DFT results

PET-OMat-S (machine-learned potential) run on TaNiTe2 (space group Pmna) (remark: doubtful: it includes the strain energy of another functional's geometry) finished: formation energy = -0.38 eV per atom
r²SCAN+rVV10 run on tetragonal LaPd2Zr (space group P4/mmm) (remark: doubtful: it includes the strain energy of another functional's geometry) finished: formation energy = -0.69 eV per atom
GGA-PBEsol run on B2PSb (space group R3m) finished: formation energy = 0.12 eV per atom
HSE run on MnCo2Se6 (space group C2/m), sheet, 1 layer (remark: doubtful: it includes the strain energy of another functional's geometry) finished: formation energy = -0.31 eV per atom
r²SCAN+D3(BJ) run on monoclinic NbS5V (space group P21/m) finished: formation energy = -1.07 eV per atom
r²SCAN run on rhombohedral HgO8Sr4Zn3 (space group R-3m) finished: formation energy = -2.11 eV per atom
r²SCAN+rVV10 run on Ge2TeSeS5 (space group Cm) finished: formation energy = -0.17 eV per atom
SevenNet-l3i5 (machine-learned potential) run on monoclinic Cd2Hg8S5Se5 (space group Cm) finished: formation energy = -0.26 eV per atom
HSE run on tetragonal Mn2MoV12W (space group I4/mmm) finished: formation energy = 0.12 eV per atom
BEEF-vdW run on rhombohedral As2In5N2P (space group R3m) (remark: doubtful: it includes the strain energy of another functional's geometry) finished: formation energy = 0.12 eV per atom
PBEsol+D3(BJ) run on MgHg3STe3 (space group Pm) (remark: doubtful: it includes the strain energy of another functional's geometry) finished: formation energy = -0.29 eV per atom
HSE run on Ga2Si2O7 (space group C2/m) finished: formation energy = -2.42 eV per atom